Simulation summary

We ran r2SCAN+rVV10 on La3MgO (space group Pmmm) and found that its CIELAB lightness L* is 83, its a* is -2, its yellowness (b*) is 7 and its CIELAB chroma C* is 7.
When Ge<sub>3</sub>Ni<sub>5</sub> (space group Cmmm, orthorhombic) is calculated with DFT-r2SCAN, the CIELAB lightness L* is 76, the a* is 1, the yellowness (b*) is 6 and the CIELAB chroma C* is 6.
We ran DFT-r2SCAN on S<sub>4</sub>SrY<sub>3</sub> (space group Cmmm, orthorhombic) and found that its CIELAB lightness L* is 81, its a* is -1, its yellowness (b*) is 69 and its CIELAB chroma C* is 69.
We ran DFT-r2SCAN on Pt3In2Sn2 (space group C2/m) and found that its CIELAB lightness L* is 78, its a* is 3, its yellowness (b*) is 2 and its CIELAB chroma C* is 4.
When Cu<sub>3</sub>Rh<sub>3</sub>S<sub>8</sub> (space group R-3m, rhombohedral) is calculated with DFT-r2SCAN, the CIELAB lightness L* is 70, the a* is 1, the yellowness (b*) is -8 and the CIELAB chroma C* is 8.
We ran DFT-r2SCAN on Pd<sub>9</sub>Sc<sub>2</sub>Sr (space group R-3m, rhombohedral) and found that its CIELAB lightness L* is 80, its a* is 2, its yellowness (b*) is 3 and its CIELAB chroma C* is 4.
We ran DFT-r2SCAN on Ca<sub>2</sub>Ge<sub>4</sub>Rh<sub>5</sub> (space group Fmmm, orthorhombic) and found that its CIELAB lightness L* is 77, its a* is 1, its yellowness (b*) is 8 and its CIELAB chroma C* is 8.
When CuNbPd (space group I4mm, tetragonal) is calculated with DFT-r2SCAN, the CIELAB lightness L* is 83, the a* is 2, the yellowness (b*) is 8 and the CIELAB chroma C* is 9.
We ran r2SCAN+rVV10 on Br<sub>3</sub>EuSbYb<sub>2</sub> (space group P4/mmm, tetragonal) and found that its CIELAB lightness L* is 52, its a* is -2, its yellowness (b*) is 1 and its CIELAB chroma C* is 2.
When Pd<sub>2</sub>Sb<sub>4</sub>Sr<sub>3</sub> (space group C2/m, monoclinic) is calculated with r2SCAN+rVV10, the CIELAB lightness L* is 71, the a* is 2, the yellowness (b*) is 0.00 and the CIELAB chroma C* is 2.
We ran DFT-r2SCAN on BaGaGe (space group P6<sub>3</sub>/mmc, hexagonal) and found that its CIELAB lightness L* is 71, its a* is 1, its yellowness (b*) is 2 and its CIELAB chroma C* is 3.
When IrNb<sub>3</sub>S<sub>8</sub> (space group C2/m, monoclinic) is calculated with r2SCAN+rVV10, the CIELAB lightness L* is 64, the a* is -3, the yellowness (b*) is 7 and the CIELAB chroma C* is 7.
We ran DFT-r2SCAN on MgNiZn (space group Imma, orthorhombic) and found that its CIELAB lightness L* is 77, its a* is 6, its yellowness (b*) is -4 and its CIELAB chroma C* is 7.
We ran DFT-r2SCAN on Ca3Ir2Zn9 (space group Immm) and found that its CIELAB lightness L* is 83, its a* is -1, its yellowness (b*) is 6 and its CIELAB chroma C* is 6.
We ran DFT-r2SCAN on CaRhZnGa2 (space group I-4m2) and found that its CIELAB lightness L* is 80, its a* is -1, its yellowness (b*) is 14 and its CIELAB chroma C* is 14.
We ran DFT-r2SCAN on Ca<sub>2</sub>CdPd<sub>2</sub> (space group Immm, orthorhombic) and found that its CIELAB lightness L* is 78, its a* is -4, its yellowness (b*) is 8 and its CIELAB chroma C* is 9.
When In<sub>2</sub>MgSn<sub>2</sub> (space group P4/mbm, tetragonal) is calculated with DFT-r2SCAN, the CIELAB lightness L* is 91, the a* is 0.00, the yellowness (b*) is -1 and the CIELAB chroma C* is 1.
When Ni3P2 (space group C2/m) is calculated with DFT-r2SCAN, the CIELAB lightness L* is 74, the a* is 1, the yellowness (b*) is 5 and the CIELAB chroma C* is 5.
When CoGeLa<sub>3</sub> (space group P2<sub>1</sub>/m, monoclinic) is calculated with DFT-r2SCAN, the CIELAB lightness L* is 78, the a* is -2, the yellowness (b*) is 0.00 and the CIELAB chroma C* is 2.
We ran DFT-r2SCAN on FeIrZr<sub>2</sub> (space group Fm-3m, cubic) and found that its CIELAB lightness L* is 77, its a* is -3, its yellowness (b*) is 0.00 and its CIELAB chroma C* is 3.
When AlPd<sub>4</sub>Y<sub>5</sub> (space group P4/mmm, tetragonal) is calculated with DFT-r2SCAN, the CIELAB lightness L* is 76, the a* is -4, the yellowness (b*) is 9 and the CIELAB chroma C* is 10.
When Cu<sub>2</sub>HfNbSn<sub>4</sub> (space group P4mm, tetragonal) is calculated with DFT-r2SCAN, the CIELAB lightness L* is 80, the a* is -1, the yellowness (b*) is 3 and the CIELAB chroma C* is 3.
We ran DFT-r2SCAN on Ag<sub>9</sub>In<sub>2</sub>Sn (space group P4/mmm, tetragonal) and found that its CIELAB lightness L* is 92, its a* is 2, its yellowness (b*) is 13 and its CIELAB chroma C* is 13.
We ran DFT-r2SCAN on GaHf<sub>4</sub>Si<sub>3</sub> (space group Pmm2, orthorhombic) and found that its CIELAB lightness L* is 75, its a* is 1, its yellowness (b*) is 3 and its CIELAB chroma C* is 3.
We ran DFT-r2SCAN on Au<sub>3</sub>Pd (space group I4/mmm, tetragonal) and found that its CIELAB lightness L* is 79, its a* is 1, its yellowness (b*) is 2 and its CIELAB chroma C* is 2.
We ran DFT-r2SCAN on Ca<sub>2</sub>GaGe<sub>4</sub>Ir<sub>3</sub> (space group P-4m2, tetragonal) and found that its CIELAB lightness L* is 76, its a* is 5, its yellowness (b*) is 1 and its CIELAB chroma C* is 6.
When CoCuTi<sub>2</sub> (space group Fm-3m, cubic) is calculated with DFT-r2SCAN, the CIELAB lightness L* is 72, the a* is 0.00, the yellowness (b*) is -2 and the CIELAB chroma C* is 2.
We ran DFT-r2SCAN on HfAu5 (space group Cmmm) and found that its CIELAB lightness L* is 74, its a* is 5, its yellowness (b*) is 5 and its CIELAB chroma C* is 7.
We ran DFT-r2SCAN on NiRh<sub>2</sub>Sc<sub>4</sub> (space group R-3m, rhombohedral) and found that its CIELAB lightness L* is 74, its a* is 6, its yellowness (b*) is 14 and its CIELAB chroma C* is 15.
We ran DFT-r2SCAN on In<sub>5</sub>IrTh (space group P4/mmm, tetragonal) and found that its CIELAB lightness L* is 79, its a* is 1, its yellowness (b*) is 1 and its CIELAB chroma C* is 1.
We ran DFT-r2SCAN on Al<sub>2</sub>Au<sub>3</sub>Cu<sub>3</sub> (space group Immm, orthorhombic) and found that its CIELAB lightness L* is 86, its a* is 4, its yellowness (b*) is 21 and its CIELAB chroma C* is 21.
When AgCu<sub>2</sub>Zn (space group Cmcm, orthorhombic) is calculated with DFT-r2SCAN, the CIELAB lightness L* is 92, the a* is 0.00, the yellowness (b*) is 14 and the CIELAB chroma C* is 14.